Simulation summary

When a neutral S-site vacancy in HgSnS3 [P21/m, #11] (S-rich) is calculated with HSE06+D3, the ΔEf is 1.19 eV.
We ran DFT-r2SCAN on a neutral Ag-site vacancy in Na2AgSb [Cmcm, #63] and found that its vacancy-induced change in total magnetic moment is 0.97 Bohr magnetons.
We ran r²SCAN+rVV10 on the (10-1) surface of Ba3Mg2Bi4 [C2/m, #12] and found that its surface energy σ is 0.57 J m⁻².
When CaMn2O4 marokite is calculated with r²SCAN+U, the formation energy of a surface O vacancy is 3.93 eV.
When a neutral I vacancy in MgInI3 [Cmcm] is calculated with r²SCAN+rVV10, the vacancy-induced change in total magnetic moment is 1 Bohr magnetons.
We ran r²SCAN+rVV10 on NaAgBi [P-6m2, #187] and found that its atomic volume is 24.6 A^3/atom.
We ran DFT-r2SCAN on ordered Hf0.5Zr0.5N [R-3m, #166] (remark: with spin-orbit coupling) and found that its formation energy with respect to competing phases is 51 meV per atom.
When Al2GeTe [I-42d, #122] is calculated with HSEsol, the calculated energy band gap is 1.53 eV.